Simulation summary

Formula	Case	Theory	Remark	H binding energy relative to interstitial H 5.2 Å into a-Al2O3, positive if bound, EF at midgap of a-InGaZnO4 [eV]
V_Al + H near the interface of a-Al2O3 on a-InGaZnO4	1.8 Å into the a-Al2O3 from interface 1	HSE06	one site in one model; includes a wider rearrangement of the stack; the passivant doesn't stay bonded at the defect; its depth differs with its charge; not checked against measurements	1.29